| Crystal | Space group | Case | Method | Remark | Formation energy [eV] |
|---|---|---|---|---|---|
| Ni3Cu3Al2 | P-4m2, tetragonal | point defect V_Cu× (next to 4 Al, 2 Cu and 6 Ni), 32-atom cell, from the pure elements | GGA-PBEsol | - | 1.3 |
| Au2InGa2 | P6_3/mmc, hexagonal | point defect V_Au×, 30-atom cell, from the pure elements | GGA-PBEsol | doubtful: it includes the strain energy of another functional's geometry | 1.4 |
| Zr3MoC4 | R-3m, rhombohedral | point defect V_C× (next to 6 Zr), 32-atom cell, from the pure elements | GGA-PBEsol | - | 1.1 |
| YScSi2O7 | C2, monoclinic | point defect V_O× (site 2 of 4), 33-atom cell, from the pure elements | r²SCAN | - | 6.5 |